At the r2SCAN+rVV10 level, the anatase phase of TiO2 ((001)-oriented film under -1% biaxial strain, space group I41/amd, axes of the ideal anatase cell with a ≤ b) (remark: this method missed its lab check; r2SCAN+rVV10 missed a lab check of how strain shifts anatase's soft mode) shows a soft-mode frequency (E ∥ a) of 257 cm-1, a soft-mode frequency along the b axis of 257 cm-1, an ω_soft (E ∥ c) of 335 cm-1, an a-axis soft-mode contribution normalized to the a-axis ionic dielectric constant of 0.73, a ratio of the soft-mode dielectric strength to the ionic permittivity along b of 0.73 and a soft-mode dielectric strength normalised to the sum over all polar phonons (E ∥ c) of 1.